Computed values

[DFT (PBE)] La2Ag3Pd3Al4 (space group Amm2), under biaxial strain of -0.8% in the (100) plane: longest distance from La to its first shell of neighbours = 3.674 Å, strain normal to the (100) plane = 0.681 %